{"formula": "the Σ13 (431)[-111] symmetric tilt grain boundary in diamond-cubic C", "xc": "r2SCAN", "remark": "from thin grains and few k-points, so it can be tenths of an eV off; the cell has a built-in field", "highest occupied level relative to the bulk valence band maximum [eV]": -0.15, "lowest empty level relative to the bulk conduction band minimum [eV]": -0.18}
{"formula": "(011) twinning interface in monoclinic HfO2", "xc": "PBEsol", "remark": "from thin grains and few k-points, so it can be tenths of an eV off; the two grains' band edges are offset, which narrows the gap; may depend on the cell's size", "highest occupied level relative to the bulk valence band maximum [eV]": 0.04, "lowest empty level relative to the bulk conduction band minimum [eV]": 0.26}